crystal, space group, system, theory, result, expt.
manganese antimonide, -, "(10-10)-oriented slab, ~10 Å thick, outermost Sb replaced by Bi", r2SCAN, net spin moment 1.77 Bohr magnetons per atom, -
AlN, Fm-3m, "(001) surface, 6.1 Å film", LDA, VBM depth below vacuum 5.06 eV, "AlN (P63mc): ionisation energy 9.5 eV (air-exposed epitaxial film, unchanged after sputter and anneal, synchrotron ARUPS)"